DFT results

| Formula | Space group | Functional | Remark | Electronic thermal conductivity from the Wiedemann–Franz law at room temperature [W m⁻¹ K⁻¹] | Pugh's ratio B/G | Speed of sound (longitudinal) [km/s] | Shear-wave speed c$_s$ [km/s] | Debye velocity [km/s] | Θ$_D$ [K] | Lower limit of lattice thermal conductivity [W m⁻¹ K⁻¹] |
|---|---|---|---|---|---|---|---|---|---|---|
| Ca$_4$Cu$_3$Zn | Pmm2 | DFT (r2SCAN) | metallic, and in good metals electrons carry most of the heat | 43 | 2.25 | 4.12 | 2.18 | 2.43 | 250 | 0.56 |
| NiB (nickel monoboride) | Pnma | DFT (r2SCAN) | metallic, and in good metals electrons carry most of the heat | 49 | 2.25 | 7.75 | 4.10 | 4.58 | 684 | 2.2 |
| PdTi$_2$S$_4$ | C2/m | DFT (r2SCAN) | metallic, and in good metals electrons carry most of the heat | 8.8 | 2.40 | 5.50 | 2.84 | 3.18 | 366 | 0.93 |
| Ca$_3$NiAl$_3$Si$_2$ | P$\bar{6}$2m | DFT (r2SCAN) | metallic, and in good metals electrons carry most of the heat | 20 | 1.29 | 7.04 | 4.35 | 4.80 | 530 | 1.2 |
| TbCd$_3$ | P6$_3$/mmc | DFT (r2SCAN) | metallic, and in good metals electrons carry most of the heat | 26 | 3.10 | 3.22 | 1.53 | 1.72 | 180 | 0.43 |
| Sc$_4$ZrN$_5$ | Immm | DFT (r2SCAN) | metallic, and in good metals electrons carry most of the heat | 46 | 1.29 | 9.62 | 5.94 | 6.55 | 864 | 2.3 |
| PdPtGe | P6$_3$mc | DFT (r2SCAN) | metallic, and in good metals electrons carry most of the heat | 100 | 3.14 | 4.27 | 2.02 | 2.27 | 268 | 0.73 |
| Pd$_2$Ga$_3$ | P$\bar{3}$m1 | DFT (r2SCAN) | metallic, and in good metals electrons carry most of the heat | 41 | 2.69 | 4.54 | 2.26 | 2.54 | 299 | 0.79 |